{"compound": "InGaO3 II", "method": "r2SCAN", "ΔH_f [eV per atom]": -1.97}